We ran DFT-r2SCAN on Ba3Pt2Ag4 [C2/m] and found that its interband ε2 (0.5 eV) is 32, its interband ε2 (0.75 eV) is 12, its interband ε2 (1 eV) is 12, its interband ε2 (1.25 eV) is 16, its interband ε2 (1.5 eV) is 15 and its interband ε2 (2 eV) is 11.

When Li2Mn3SbO8 [C2/m] is calculated with DFT-HSE06, the sizes of the largest moments within atomic spheres (Mn) is 3.37 μB and the sizes of the largest moments within atomic spheres (O) is 0.11 μB.

When Hf2SnP [P63/mmc] is calculated with DFT-r2SCAN, the interband ε2 (3 eV) is 16 and the interband ε2 (5 eV) is 8.5.

When Co3Ir [Pmmn] is calculated with DFT-r2SCAN, the energy of formation is 0.02 eV per atom.

When americium(III) chloride [P63/m] is calculated with r2SCAN shifted to the HSE06 gap, the refractive index at 589 nm (across c) is 1.99 and the refractive index at 589 nm (along c) is 2.19.

We ran DFT-r2SCAN on BaAu2Si2 [Fddd] and found that its colour CIELAB (L*) is 74, its colour CIELAB (a*) is 0.00, its colour CIELAB (b*) is -1 and its colour CIELAB (C*) is 1.

When NH4FeMo2O8 [Pnma] is calculated with r2SCAN+U, the energy of formation is -1.45 eV per atom.

We ran r2SCAN+U on MnAlTeO6 [C2/c] and found that its site moments (Mn) is 3.46 μB.

We ran DFT-r2SCAN on ScMg2ZrCu2Au2 [P-4m2] and found that its electrons per atom (filled shells, Sc 3d) is 2.1, its band centre from the Fermi level (filled shells, Sc 3d) is -2.04 eV, its electrons per atom (filled shells, Zr 4d) is 3.5, its band centre from the Fermi level (filled shells, Zr 4d) is -2.25 eV, its electrons per atom (filled shells, Cu 3d) is 9.8 and its band centre from the Fermi level (filled shells, Cu 3d) is -3.00 eV.

When Sc2Ni2Pt [P4/mbm] is calculated with DFT-r2SCAN, the energy of formation is -0.71 eV per atom.

We ran r2SCAN+U+rVV10 on KLiWBr6 [P-31c] and found that its electron mass (in the ab plane) is 2.1 m_e and its electron mass (along c) is 2.0 m_e.

When Na2PuSnS4 [P2/m] is calculated with DFT-r2SCAN, the states at Fermi level with spin-orbit coupling is 0.69 per eV per atom.

We ran DFT-r2SCAN on YAu2 [Cmcm] and found that its colour CIELAB (L*) is 83, its colour CIELAB (a*) is 0.00, its colour CIELAB (b*) is 19 and its colour CIELAB (C*) is 19.

We ran DFT-r2SCAN on CaMnAl9 [P63/mmc] and found that its states at the Fermi level per eV per atom of its element (Ca 3d) is 0.16, its states at the Fermi level per eV per atom of its element (Mn 3d) is 0.83 and its states at the Fermi level per eV per atom of its element (Al 3p) is 0.26.

When C14H26N2O8 [C2] is calculated with r2SCAN+rVV10, the electrons per atom (filled shells, N 2p) is 3.9 and the band centre from the valence band top (filled shells, N 2p) is -6.57 eV.

We ran r2SCAN+rVV10 on RbAg2BiCl6 [R3] and found that its mean Bader charge (Rb) is 0.88 e, its mean Bader charge (Ag) is 0.62 e, its mean Bader charge (Bi) is 1.75 e and its mean Bader charge (Cl) is -0.64 e.

When Ti3OCl7 [Cm] is calculated with r2SCAN+U+rVV10 shifted to the HSE06 gap, the refractive index at 589 nm (at 13° from c) is 1.92, the refractive index at 589 nm (at 14° from a) is 2.03 and the refractive index at 589 nm (along b) is 2.09.

When Y2Fe2Ga2C [C2/m] is calculated with DFT-r2SCAN, the mean spins with what they induce (Fe) is 2.17 μB.

When Ac3CoMn2O9 [P-3m1] is calculated with r2SCAN+U, the states at Fermi level with spin-orbit coupling is 0.10 per eV per atom.

When Mg8ZnGa2 [C2/m] is calculated with DFT-r2SCAN, the states at the Fermi level is 0.32 per eV per atom.

We ran DFT-r2SCAN on VMo5B4 [P4/m] and found that its elastic constant (C16) is 7.5 GPa.

We ran DFT-r2SCAN on Mn2NbAl [Fm-3m] and found that its site moments (Mn) is 3.30 μB, its site moments (Nb) is -0.99 μB and its site moments (Al) is -0.08 μB.

We ran DFT-r2SCAN on CrFe4Pt [F-43m] and found that its bulk modulus is 163 GPa.

We ran DFT-r2SCAN on LaTcSi [P4/nmm] and found that its wavelength (dip in reflectance) is 460 nm and its reflectance (dip in reflectance) is 39 %.

When Cs2LiInAs2 [Ibam] is calculated with r2SCAN+rVV10, the field gradient Vzz (Cs) is -1.89 ×10²¹ V/m², the field gradient's asymmetry (Cs) is 0.85, the quadrupole coupling size (Cs) is 0.157 MHz, the highest NQR line (Cs) is 0.031 MHz, the field gradient Vzz (Li) is 0.093 ×10²¹ V/m² and the field gradient's asymmetry (Li) is 0.66.

When U4PSe3 [P2/m] is calculated with DFT-r2SCAN, the electrons per atom (filled shells, U 6d) is 2.5, the electrons per atom (filled shells, U 5f) is 3.1, the band centre from the Fermi level (filled shells, U 5f) is -0.78 eV, the electrons per atom (filled shells, P 3p) is 3.5, the band centre from the Fermi level (filled shells, P 3p) is -3.24 eV and the electrons per atom (filled shells, Se 4p) is 4.2.

We ran DFT-r2SCAN on La3RhAl [C2/m] and found that its field gradient Vzz (Rh) is -15.1 ×10²¹ V/m², its field gradient's asymmetry (Rh) is 0.07, its field gradient Vzz (Al) is -0.86 ×10²¹ V/m², its field gradient's asymmetry (Al) is 0.71, its quadrupole coupling size (Al) is 3.04 MHz and its highest NQR line (Al) is 0.844 MHz.

When cadmium cyanamide [R-3m] is calculated with DFT-r2SCAN, the bulk modulus is 99 GPa.

We ran DFT-HSE06 on Ru2Sb3P [Pm] and found that its calculated least direct gap is 0.91 eV, its calculated band gap with spin-orbit coupling is 0.35 eV and its calculated least direct gap with spin-orbit coupling is 0.83 eV.

We ran DFT-r2SCAN on Cu6Zn5Ge [P2/m] and found that its plasma frequency is 7.08 eV, its rms Fermi velocity is 10.0 ×10⁵ m/s, its resistivity times mean free path is 10.4 ×10⁻¹⁶ Ω m², its lowest plasma frequency is 6.97 eV, its highest plasma frequency is 7.30 eV and its resistivity times mean free path along best axis is 9.58 ×10⁻¹⁶ Ω m².

We ran r2SCAN+rVV10 shifted to the HSE06 gap on C3H6Br2Cu2N6 [P21/m] and found that its onset of direct absorption at 1 per μm is 4.41 eV, its calculated onset above band gap is 0.34 eV, its onset of direct absorption at 10 per μm is 4.78 eV, its direct absorption at 589 nm is 0.00 per μm and its efficiency of an ideal solar cell 0.5 μm thick by direct absorption is 0.0 %.

We ran DFT-r2SCAN on NaAuF6 [R-3] and found that its calculated least direct gap with spin-orbit coupling is 2.84 eV.